Calculated properties

Calculations on gaseous Ti(OEt)4⁺ (doublet, cation of: tetraethoxotitanium) with ωB97X-D3(BJ) yield a shortest Ti-O distance (center to ligand) of 1.737 Å, a longest Ti-O distance (center to ligand) of 2.067 Å, a smallest O-Ti-O angle of 105 degrees and a largest O-Ti-O angle of 112 degrees.